Calculated properties

crystal & space group & system & experimental value & functional & remark & result \\
\hline
Ti2VS2Se4 & P3m1 & - & - & DFT-PBE & - & density of states within about 0.2 eV of the Fermi energy 0.341 states/eV per atom; spin polarization near the Fermi level 33.51 %; max. atomic spin moment m$_s$ 1.384 μ_B \\
trigonal B$_2$NP & P3m1, #156 & - & - & DFT-PBE & - & average electron effective mass 0.41 m0 \\
L12 TaIr$_3$ & - & - & - & DFT-PBE & - & density of states within about 0.2 eV of the Fermi energy 0.373 states/eV per atom; average Fermi velocity 5.905 10⁵ m/s; shear modulus (VRH average) 207.9 GPa; Hill-averaged Young's modulus 514.6 GPa; elastic modulus C$_{11}$ 533.5 GPa; elastic modulus C$_{12}$ 223.5 GPa \\
orthorhombic manganese sulfide (MnS) & Cmc2$_1$, #36 & +1.5% shear strain between [100] and [010] & - & DFT-PBEsol & doubtful & hole conductivity effective mass (directional harmonic mean) 1.230 m0 \\
GaBiO3 & R-3c & - & - & revPBE & - & hole conductivity effective mass (directional harmonic mean) 0.988 m0 \\
rhombohedral platinum bismuth antimonide (PtBiSb) & R3, #146 & -1% biaxial strain in the (0001) plane & - & DFT-r2SCAN & - & cell parameter a 9.288 angstrom; lattice constant c 11.63 angstrom; volumetric mass density 12.05 g/cm³; avg. NN distance r$_{NN}$ 2.710 angstrom; minimum distance from Sb to its nearest neighbors 2.657 angstrom; first-shell Sb bond distance (max.) 2.922 angstrom \\
hexagonal vanadium indium carbide (V$_2$InC) & P6$_3$/mmc, #194 & -1.5% uniaxial strain along [1-100] & - & MACE-MPA-0 (machine-learned potential) & - & energy difference ΔE with respect to the unstrained lattice 2.161 meV per atom; uniaxial stress (tension positive) -3.423 GPa \\
trigonal titanium vanadium chloride (TiVCl$_6$) & P-31m, #162 & - & - & PBE+D3(BJ) & - & E$_f$ -1.52 eV per atom \\
Ga3AlN2P2 & Cmm2 & +2.4% biaxial strain in the (001) plane & - & MACE-MPA-0 (machine-learned potential) & - & mean atomic volume 16.0 Å³ per atom \\
hexagonal gallium nitride (GaN) & P6$_3$/mmc, #194 & - & GaN (hexagonal, P63mc): electronic permittivity 5.35 (298 K); GaN (wurtzite, P63mc): refractive index 2.3 (300 K) & DFT-PBE & doubtful & average ε$_∞$ 6.718; long-wavelength index of refraction (isotropic average) 2.592 \\
orthorhombic gadolinium cobalt phosphide (GdCo$_8$P$_5$) & Pmmn, #59 & - & - & PBE+U & - & max. atomic spin moment m$_s$ 6.910 μ_B \\
Fe$_2$SbPSe$_6$ & - & nanosheet & - & DFT (LDA) & - & theoretical E$_g$ 0.00 eV \\
tetragonal barium zirconium titanium oxide (Ba$_2$ZrTiO$_6$) & P4/mmm, #123 & at 8 GPa & - & DFT-r2SCAN & - & theoretical smallest direct gap 2.905 eV \\
orthorhombic Ni$_3$Cu$_3$Sn$_2$ intermetallic & Pmm2, #25 & +3.6% uniaxial strain along [001] & - & DFT-PBE & - & theoretical E$_g$ 0.00 eV \\
monoclinic GeSi$_3$ & Pm, #6 & - & - & SevenNet-l3i5 (machine-learned potential) & - & mean atomic volume 21.2 Å³ per atom \\
hexagonal NdAuPb intermetallic & P6$_3$/mmc, #194 & - & - & WC & - & density of states within about 0.2 eV of the Fermi energy 4.068 states/eV per atom; spin polarization near the Fermi level 89.73 %; max. atomic spin moment m$_s$ 3.427 μ_B \\